DFT results

We ran DFT (PBEsol) on Mo replacing W at the coincidence heterointerface of the tetragonal polymorph of WSi2, (110) face, and the Ti-terminated (111) face of TiN (area per solute 0.71 nm², supercell with 4:9 surface cells, rotation angle 0.2°, in-plane strains in TiN of 1.2% and 0.4%) (remark: not checked against measurements; an idealized interface, with no sites tried inside the TiN) and found that its solute segregation energy to the energetically preferred site from a substitutional site in bulk WSi2 (negative if bound) is -0.06 eV.